Calculations on a 2D form of Bi2Sb2Te3Se3 with PBEsol+D3 (remark: doubtful: it includes the strain energy of another functional's geometry) yield an E_mix (reference: BiSbTe3 and BiSbSe3 sheets of the same type) of 18.24 meV per atom.